Simulation summary

1. Y2PtTe in R-3m, (11-20) surface, 6.1 Å film: GGA-PBEsol work function 3.34 eV
2. Rh4CuAl3 in Pmmm, Ni substituting for Cu, 1 in 4: MACE-MPA-0 (machine-learned potential) substitution energy 0.32 eV